Calculations on Y3ScIn2N6 (Pmmm) with DFT-HSE06 (remark: doubtful: it includes the strain energy of another functional's geometry) yield an enthalpy of mixing ΔH$_{mix}$ from the Pmmm end members YScN$_{2}$ and YInN$_{2}$ of 15.70 meV/atom.